LDA on r²SCAN+rVV10 geometries gives a vacuum-separated HfO<sub>2</sub> (111) slab containing 2 cation planes and constructed from the non-centrosymmetric orthorhombic structure (space group Pca2_1) (c as the polar axis, unpassivated) (remark: not checked against measurements) an energy of the crystal that it was cut from relative to the bulk monoclinic (P21/c) phase of 48.6 meV per cation and a vacuum level at the polarization's positive face minus that at its negative face of -0.76 eV.

HSE06 (partly with r²SCAN force constants) + T-matrix gives a phosphorus-for-carbon substitution (P<sub>C</sub>) in 3C-SiC (charge state +1) (remark: not checked against measurements; the defect's scattering is probably a little low; a weak resonance can come from the cell's size) a resonant phonon-scattering frequency of 7.3 THz.

r²SCAN predicts that polar orthorhombic (Pca21) ZrO2 with La on 6.25% of the cation sites, compensating vacancies on 1.56% of the O sites and uncompensated vacancies on 1.56% of the O sites (stress-free, one quasi-random Zr30La2O62 cell, uniform polarization reversal through the tetragonal structure) (remark: the same calculation in r2SCAN+rVV10 missed its lab check; an electronic state is unsure; real films switch at far lower fields) has an intrinsic coercive field from the path's steepest slope (forward) of 27.4 MV/cm and an intrinsic coercive field from the path's steepest slope (backward) of 4.0 MV/cm.

r²SCAN+rVV10 gives AsH2(tBu) adsorbed on bare Cu(111) (1.14 intact molecules per nm²) (remark: this method missed its lab check) an adsorption energy (negative if bound) of -1.24 eV.

rev-vdW-DF2//r²SCAN+rVV10 predicts that the reaction O-AlMeCl* + H2O → O-AlCl(OH)* + CH4 (co-reactant's ligand exchange; following O-H* + AlMe2Cl → O-AlMeCl* + CH4; the grafted Al is bonded to one O and one OH of the surface) on amorphous InGaZnO<sub>4</sub> with a surface OH concentration of 6.9 per nm² (1.16 nm² simulation cell) (remark: not checked against measurements; one patch of a glass that a learned potential made; other bonds change too) has a reaction energy (from the separated reactants to the separated products) of -1.31 eV, a reaction energy (from the separated reactants to the adsorbed products, before desorption) of -1.53 eV and a desorption energy of the gaseous product of 0.21 eV.

r²SCAN predicts that charge-compensated Sr-doped tetragonal ZrO<sub>2</sub> (P42/nmc) with Sr on 3.12% of cation sites and vacancies on 1.56% of O sites (in-plane lattice fixed to the polar phase's (111) plane at -2% biaxial strain, most stable orientation of this phase, one Zr<sub>31</sub>SrO<sub>63</sub> special quasirandom structure) (remark: the same calculation in r2SCAN+rVV10 missed its lab check; the tetragonal cell is distorted, and is tetragonal only on average) has a mean static permittivity (at fixed strain) of 36.9, a static permittivity normal to the film (at fixed strain, with its fourfold axis at about 55° to the film's normal) of 38.6, a lowest principal static permittivity (at fixed strain) of 20.3, a middle principal static permittivity (at fixed strain) of 43.9 and a highest principal static permittivity (at fixed strain) of 46.4.

RPBE//rev-vdW-DF2 gives AlH<sub>3</sub>Cl* on γ-TiAl(110) with Al termination (remark: the same calculation in rev-vdW-DF2 missed its lab check; a bond is so stretched that an adsorbate may be little more than its pieces) a formation energy (against Al(s), HCl(g) and H2(g)) of -1.98 eV.

a collision-limit estimate on r²SCAN-D4//PBE0-D3(BJ) predicts that the gas-phase reaction Ag(NEt2) → Ag + NEt2 (remark: not checked against measurements) has a log10 of an upper bound on the high-pressure rate constant in s⁻¹ (200 °C) of 2.8, a log10 of an upper bound on the high-pressure rate constant in s⁻¹ (300 °C) of 5.2 and a log10 of an upper bound on the high-pressure rate constant in s⁻¹ (400 °C) of 6.8.

r²SCAN + T-matrix and Boltzmann transport predicts that Pt on In's site in bixbyite In2O3 [Ia-3] (S6-symmetric In site, charge +1, no free-carrier scattering, 1e20 defects/cm³) (remark: this method missed its lab check on dopants that give free carriers; the defect's scattering is probably a little low) has a lattice thermal conductivity at 300 K (with only the defect's force-constant change) of 12.8 W/(m K).

PBE0-D3(BJ)/SMD//B3LYP-D4 predicts that the aqueous cleavage of the Si-N bond of SiF3-N(SiH3)2 (a cluster model of silicon nitride) by HCl (3 further explicit waters, etchant at 1 mol/L, its parts already together, associative path) (remark: this method missed its lab check; the change with temperature is unreliable; ωB97M-V's Si-N barriers are far below those from measured etch rates) has a log10 of the Eyring rate per bond in s⁻¹ (80 °C, 1 mol/L of preassociated etchant) of 2.7.

ωB97M-V//ωB97X-D3(BJ) predicts that loss of neutral NH<sub>2</sub> from WO<sub>2</sub>(NH<sub>2</sub>)⁻ to form WO<sub>2</sub>⁻ in the gas phase (remark: not checked against measurements) has a dissociation energy at 0 K of 4.38 eV.

scalar-relativistic PBE0 gives an isolated neutral As–Pd atom pair (lowest state found, E(AB) − E(A) − E(B)) (remark: not checked against measurements) an interaction energy (1.3 Å apart) of 38.71 eV, an interaction energy (1.4 Å apart) of 23.26 eV, an interaction energy (1.5 Å apart) of 13.53 eV, an interaction energy (1.6 Å apart) of 7.379 eV, an interaction energy (1.8 Å apart) of 1.071 eV and an interaction energy (2 Å apart) of -1.240 eV.

CCSD(T)//PBE0-D3(BJ) predicts that the gas-phase reaction Ca(acac)2 + H2O → Ca(OH)(acac) + Hacac (acac: acetylacetonato) (remark: not checked against measurements) has a reaction enthalpy at 298 K of 134.6 kJ/mol.

transition-state theory on RPBE//r²SCAN+rVV10 gives the etch step (*Si)SiH2F + HF(g) → *SiH + SiH2F2(g) (HF breaking the last Si-Si back bond) on Si(111), with one H on each top Si atom (1.15 nm² cell) (remark: r2SCAN+rVV10 missed its lab check on barriers) a log10 of the rate of crossing the barrier in s⁻¹ (from the gas at 1 Torr, per free site, 25 °C) of -20.6, a log10 of the rate of crossing the barrier in s⁻¹ (from the gas at 1 Torr, per free site, 250 °C) of -10.7 and a log10 of the rate of crossing the barrier in s⁻¹ (from the gas at 1 Torr, per free site, 600 °C) of -5.3.

rev-vdW-DF2 gives the reaction ScCl* → Sc* + Cl* on Sc/Si-terminated ScSi(010) (axes c < a < b) (remark: this method puts whole depositions too far uphill; the program warned about an electronic state) a reaction energy (each species adsorbed separately) of 0.58 eV.

LAK on r²SCAN geometries gives an In atom (with a share of the trapped electrons; neighbours O at 2.14, 2.19, 2.41 and 2.44 Å; nearest metal Ga at 2.98 Å; 1.62 Å from the defect) at an O vacancy (charge 0; the missing O was bonded to 1 In and 2 Ga; nearest metals In at 1.6 Å, Ga at 1.7 Å, Ga at 2.9 Å, In at 3.1 Å and Zn at 3.4 Å) in non-crystalline In–Ga–Zn oxide with [In]:[Ga]:[Zn] = 1:2:1 (remark: such values missed their lab check, which had only other elements; a learned potential made the glass; includes a lasting rearrangement of the glass; the sign means little, as η is near 1) a quadrupole coupling C_Q of ¹¹⁵In of -358 MHz and a field-gradient asymmetry η of 0.99.